DFT results

## CsCl-type RhIn, (210) slab
r²SCAN results
surface energy σ: 1.44 J m⁻²

## C11b niobium disilicide (space group I4/mmm, #139), (110) slab
r²SCAN results
surface energy σ: 1.96 J m⁻²

## Zr4Ge5As (space group Cmcm), (010) surface
r²SCAN results
work function φ: 5.05 eV

## orthorhombic Ag2InTe3 (space group Imm2, #44), (101) slab, slab: large
the study of adsorption in BEEF-vdW (on RPBE's structures) results
standard deviation σ_BEEF of the binding energy of adsorbed COOH: 0.24 eV

## cubic Ni3CdN (space group Pm-3m, #221)
r²SCAN results
rigidity modulus: 74 GPa
elastic modulus: 198 GPa

## hexagonal KInB2N2 (space group P63/mmc, #194), (0001) slab
r²SCAN results
surface energy σ: 0.03 J m⁻²

## Hf2Nb3AlGeSi2 (space group Pnma)
r²SCAN results
net magnetic moment μ: 0.00 μB per atom

## monoclinic Ag4MgCd8In3Se15I (space group Pm, #6)
HSEsol results
calculated bandgap: 1.22 eV

## tetragonal Pb12Ti11TcO35F (space group P4mm, #99)
r²SCAN results
volume: 13.4 Å³ per atom

## Be9Zn3As4Te6 (space group C222)
HSE results
calculated min. direct gap: 1.45 eV
calculated E_g (with SOC): 1.26 eV
theoretical density: 5.09 g/cm3
E_compound − E_competing phases: 75 meV/atom

## tetragonal BeHfTe (space group P4/nmm, #129)
r²SCAN results
net magnetic moment μ: 0.00 μB per atom

## trigonal BeHfN2 (space group P3m1, #156)
a learned potential, on a structure that the potential relaxed and DFT didn't results
MLIP-relaxed volume (no DFT relaxation): 10.38 Å³ per atom
ΔE_f with both energy and relaxation from an ML potential instead of DFT: -1.391 eV atom⁻¹
ML-potential decomposition energy (negative if stable, structure relaxed by the potential and not by DFT): 163 meV/atom